DFT results

## 3C-SiC, complex formed by a C antisite on the Si site and a C antisite on the Si site, 3C polytype, charge +1, spin 1/2, about Cs symmetry, nucleus: C with 1 C at 1.67 Å and 3 Si at 1.92 to 1.93 Å, 2.53 Å from the atom with the most spin
r²SCAN on HSE06 geometries results
remark: in a test radical the isotropic part was over 25% off the all-electron value
isotropic ¹³C hyperfine coupling constant: 51.2 MHz
b(¹³C) (where A∥ = a + 2b): 5.79 MHz

## C (Fd-3m), Be on C's site, charge +1, spin 3/2, about Td symmetry, nucleus: C with 3 C at 1.51 Å and 1 Be at 1.70 Å, 1.7 Å from the atom with the most spin, mean of 4 alike
r²SCAN on HSE06 geometries results
remark: in a test radical the isotropic part was over 25% off the all-electron value
isotropic ¹³C hyperfine coupling constant: 17.2 MHz
b(¹³C) (where A∥ = a + 2b): 10.2 MHz